First-principles data

We ran DFT-PBEsol on a (110)-oriented surface of bcc iron (slab thickness = 11.9 Å) and found that its theoretical energy gap is 0.00 eV. As measured, bulk Fe (Im-3m) has a band gap of 0 eV (a metal, no gap).
We ran DFT-PBE on ScNb (P-6m2) and found that its unit-cell parameter a is 3.065 Å, its unit-cell parameter c is 5.059 Å, its density is 5.564 g/cc, its average nearest-neighbor distance is 3.065 Å and its shortest nearest-neighbor distance is 3.065 Å.
When a (110) film of CoFe (about 8 Å thick, with Ti for the outermost Fe) is calculated with DFT-PBE, the electronic density of states near the Fermi level (within about 0.2 eV) is 0.685 states/eV per atom, the spin polarisation near the Fermi level is -20.49 % and the largest on-site spin moment is 2.738 Bohr magnetons.
We ran DFT-PBEsol on MnCdS2 (R3m) (remark: not the ground state) and found that its magnetization M is 1.25 μB per atom.